Computed values

According to r2SCAN, YMnO<sub>3</sub> in P6<sub>3</sub>cm, #185 has a formation energy of -3.04 eV/atom. According to r2SCAN, Na<sub>4</sub>BaI<sub>5</sub> in P4/nmm, #129 has a formation energy of -1.49 eV/atom. According to r2SCAN+rVV10, Sc<sub>2</sub>ZrAs<sub>2</sub>Se<sub>2</sub> in C2/m, #12 has a formation energy of -1.59 eV/atom. According to r2SCAN, MnCoSi4 in P4/mmm has a formation energy of -0.25 eV/atom. At the r2SCAN+rVV10 level, Rb<sub>3</sub>LaI<sub>3</sub>Br<sub>3</sub> in C2/c, #15 shows a formation energy of -1.93 eV/atom. According to r2SCAN, LaCuO<sub>3</sub> in Im-3, #204 has a formation energy of -2.25 eV/atom. According to r2SCAN, KBaZn<sub>2</sub>P<sub>2</sub> in P6<sub>3</sub>/mmc, #194 (spin-paired calculation) has a formation energy of -0.70 eV/atom. According to r2SCAN, ordered EuCd<sub>0.5</sub>Zn<sub>0.5</sub> in Fm-3m, #225 has a formation energy of -0.33 eV/atom. At the HSE06 level, orthorhombic LaInO3 in Pnma shows a formation energy of -2.60 eV/atom. At the r2SCAN level, Ba<sub>3</sub>Pb<sub>2</sub>O<sub>7</sub> in I4/mmm, #139 shows a formation energy of -2.09 eV/atom. At the r2SCAN+rVV10 level, ReIrSi<sub>2</sub> in P2<sub>1</sub>, #4 shows a formation energy of -0.43 eV/atom. At the PBE level, LaVO<sub>4</sub> in I4<sub>1</sub>/a, #88 shows a formation energy of -3.01 eV/atom.